First-principles data

- TaVO$_{5}$ (space group P$\bar{1}$, no. 2): HSE12s calculated smallest direct gap 3.470 eV
- ScAl$_{3}$N$_{4}$ (space group Amm2, no. 38), +2% biaxial strain in the (010) plane: QSGW calculated smallest direct gap 5.221 eV
- MgSi$_{2}$ (space group R$\bar{3}$m, no. 166), on the lattice of MgGe2: LDA density of states within about 0.2 eV of the Fermi level 0.292 states/eV per atom, mean Fermi velocity 7.341 10⁵ m/s
- ScCo3B2 (space group P6/mmm), +3% uniaxial strain along [11-20]: HSE06 density of states within about 0.2 eV of the Fermi level 0.220 states/eV per atom, energy relative to the unstrained cell 8.932 meV/atom, uniaxial stress, positive in tension 9.944 GPa
- Pb$_{3}$Be$_{2}$S$_{5}$ (space group R$\bar{3}$m, no. 166): PBEsol density of states within about 0.2 eV of the Fermi level 0.137 states/eV per atom
- LaCuAl2Ga (space group I4mm), +1.5% biaxial strain in the (001) plane: r²SCAN+SOC calculated band gap 0.0 eV
- Ga$_{2}$Ge$_{2}$O$_{7}$ (space group Fd$\bar{3}$m, no. 227): HSE06 density 6.306 g/cm³, mean distance to the nearest neighbour 1.901 Å, lattice constant a 9.419 Å, mean distance from Ga to its 2 nearest neighbours 2.039 Å
- Cs$_{2}$ZnSnCl$_{6}$ (space group Fm$\bar{3}$m, no. 225): PET-MAD-S 1.6 (machine-learned potential) volume 29 Å³/atom